When Cu self-diffusion along the Σ9 (111)/(-1-15)[1-10] asymmetric tilt grain boundary in fcc Cu is calculated with DFT (PBEsol) (remark: the same calculation in r2SCAN missed its lab check), the Ea along [1-10], with any defect formation energy included is 1.12 eV and the Ea along [11-2], with any defect formation energy included is 1.55 eV.